crystal  case  functional  ZPE contribution to E_coads of both molecules before reaction [eV]  ΔZPE of reaction (isolated reactants to isolated products) [eV]
Si(110), with one H on each top Si atom  etch step (*Si)(*SiH)2SiH + HF(g) + H2O(g) → (*SiH)2SiHF + *SiH + H2O(g) (HF breaking the Si-Si back bond, with H2O as the proton's relay), 1.25 nm² cell  r2SCAN+rVV10  0.14  0.03